Calculations on KV2O13I3 (Ima2) with revPBE yield an E_f of -1.03 eV/atom. With HSE06, we obtain for Hf3Ge2 (P4/mbm) a lattice parameter a of 7.122 Å and a cell length c of 3.717 Å. Measurements on Hf3Ge2 (P4/mbm) find a = 7.06, c = 3.72 Å (U3Si2 type).